Computed values

r2SCAN+rVV10 + transition-state theory with a kT/h prefactor predicts that a Si dangling bond (backed by two O and one Si) near the interface of SiO2 on Si(001) (model 2) (0.9 Å into the amorphous SiO2 from interface 1, total charge 0, reaction: Si-F + H2O → Si-OH + HF) (remark: one path at one site in one model; not checked against measurements) has a log10 of the zero-point-corrected forward rate per second (at 125 °C) of -3.1 and a log10 of the zero-point-corrected forward rate per second (at 400 °C) of 3.7.